tetragonal Ba3Ir2O7 in I4/mmm by r2SCAN -> shear modulus 61 GPa, Young's modulus 161 GPa
AgIn3P2Se2 in P-4m2 by r2SCAN+rVV10 -> shear modulus 20 GPa, Young's modulus 54 GPa
FeB-type LaCu by r2SCAN -> shear modulus 14 GPa, Young's modulus 40 GPa
tetragonal (NO)(BrF4) in I4cm by r2SCAN+rVV10 -> shear modulus 8 GPa, Young's modulus 23 GPa
monoclinic BeAl2SiN4 in Pc by r2SCAN -> shear modulus 151 GPa, Young's modulus 370 GPa
Ta3Ni4 in I4/mmm by r2SCAN -> shear modulus 90 GPa, Young's modulus 239 GPa
tetragonal MnNi6Al in P4/mmm by r2SCAN -> shear modulus 98 GPa, Young's modulus 251 GPa
monoclinic HgC4H10S2 in C2/c by r2SCAN+D4 -> shear modulus 4 GPa, Young's modulus 11 GPa
Sc5Ti3N8 in R-3m by r2SCAN -> shear modulus 187 GPa, Young's modulus 447 GPa
orthorhombic Sc3Co2Al9 in Immm by r2SCAN -> shear modulus 71 GPa, Young's modulus 173 GPa
cubic Sr2MgWO6 in Fm-3m, no spin by r2SCAN -> shear modulus 94.5 GPa, Young's modulus 234 GPa
cubic Sc3CdN in Pm-3m by r2SCAN -> shear modulus 88 GPa, Young's modulus 209 GPa